PET-OMAD-S (machine-learned potential) predicts that Hg6S2SeTe3 (space group Pmmm) has a lowest ω_opt(Γ) (< 0 if imaginary) of -79.14 cm⁻¹.